- oxygen vacancy near the a-SiO₂/a-InGaZnO₄ interface (model 2), 5.4 Å into the amorphous SiO2 from interface 1, total charge 0, reaction: Si-Si + H2S → Si-SH + H-Si: r²SCAN (remark: one path at one site in one model; an end point may not be fully relaxed; the path dips below its start; not checked against measurements) reaction energy (final less initial state) 0.36 eV